r2SCAN run on Rb₃AuSn₄ (#59) finished: ρ_calc = 4.85 g/cm^3, formation energy ΔE_cp relative to the most competing phases = -46 meV atom⁻¹, atomisation energy per atom = 2.73 eV per atom
r2SCAN run on Cr₅Ga (#164) finished: ρ_calc = 6.89 g/cm^3, formation energy ΔE_cp relative to the most competing phases = 13 meV atom⁻¹, atomisation energy per atom = 3.42 eV per atom, DOS(E_F) = 0.03 per eV per atom
r2SCAN run on La₂MgTiO₆ (#148) finished: ρ_calc = 6.10 g/cm^3, formation energy ΔE_cp relative to the most competing phases = 6 meV atom⁻¹, atomisation energy per atom = 6.69 eV per atom
r2SCAN run on ScMg₂Ag (#216) finished: ρ_calc = 4.17 g/cm^3, formation energy ΔE_cp relative to the most competing phases = 8 meV atom⁻¹, atomisation energy per atom = 2.72 eV per atom, DOS(E_F) = 0.52 per eV per atom
r2SCAN run on Al₃₅As₃₆P (#164) finished: ρ_calc = 4.69 g/cm^3, formation energy ΔE_cp relative to the most competing phases = 328 meV atom⁻¹, atomisation energy per atom = 3.51 eV per atom, DOS(E_F) = 0.12 per eV per atom
r²SCAN+rVV10 run on Tl₂O₃ (#206) finished: ρ_calc = 10.29 g/cm^3, formation energy ΔE_cp relative to the most competing phases = -237 meV atom⁻¹, atomisation energy per atom = 3.49 eV per atom; vs experimental value: density = 10.11 g/cm³, cohesive energy = 3.12 eV per atom (heats of formation)
PBEsol run on Ti₆AlSb (#200) finished: ρ_calc = 5.42 g/cm^3, formation energy ΔE_cp relative to the most competing phases = 31 meV atom⁻¹, DOS(E_F) = 1.54 per eV per atom
r2SCAN run on Sc2NiGa3 (Cm) finished: ρ_calc = 5.94 g/cm^3, formation energy ΔE_cp relative to the most competing phases = 42 meV atom⁻¹, atomisation energy per atom = 4.21 eV per atom, DOS(E_F) = 0.47 per eV per atom
r2SCAN run on CaCO₃ (#2) finished: ρ_calc = 2.77 g/cm^3, formation energy ΔE_cp relative to the most competing phases = 7 meV atom⁻¹, atomisation energy per atom = 6.07 eV per atom; vs experimental value: CaCO3 (R-3c): cohesive energy = 5.916 eV per atom; CaCO3 (calcite, R-3c): density = 2.71 g/cm³ (at STP)
r2SCAN run on orthorhombic perovskite PbRuO₃ (#62) finished: ρ_calc = 9.56 g/cm^3, formation energy ΔE_cp relative to the most competing phases = 103 meV atom⁻¹, atomisation energy per atom = 4.66 eV per atom, DOS(E_F) = 0.27 per eV per atom
r2SCAN run on MnNi7As2 (I4/mmm) finished: ρ_calc = 8.24 g/cm^3, formation energy ΔE_cp relative to the most competing phases = 49 meV atom⁻¹, atomisation energy per atom = 4.34 eV per atom, DOS(E_F) = 0.62 per eV per atom
r²SCAN+rVV10 run on Cu3GaTe4 (Pmn21) finished: ρ_calc = 6.25 g/cm^3, formation energy ΔE_cp relative to the most competing phases = 18 meV atom⁻¹, atomisation energy per atom = 3.36 eV per atom, DOS(E_F) = 0.55 per eV per atom
r²SCAN+rVV10 run on Sc₅Bi₄Se (#139) finished: ρ_calc = 7.42 g/cm^3, formation energy ΔE_cp relative to the most competing phases = 40 meV atom⁻¹, atomisation energy per atom = 4.42 eV per atom, DOS(E_F) = 0.28 per eV per atom
r²SCAN+rVV10 run on YCoSn (#62) finished: ρ_calc = 7.10 g/cm^3, formation energy ΔE_cp relative to the most competing phases = 70 meV atom⁻¹, atomisation energy per atom = 4.79 eV per atom, DOS(E_F) = 0.55 per eV per atom
vdW-DF3-opt2 run on Sr₂Sb (#166) finished: ρ_calc = 3.48 g/cm^3, formation energy ΔE_cp relative to the most competing phases = 234 meV atom⁻¹, DOS(E_F) = 1.30 per eV per atom
r2SCAN run on Mn₃Ni₉Ga₃Al (#221) finished: ρ_calc = 8.19 g/cm^3, formation energy ΔE_cp relative to the most competing phases = 30 meV atom⁻¹, atomisation energy per atom = 4.35 eV per atom, DOS(E_F) = 0.63 per eV per atom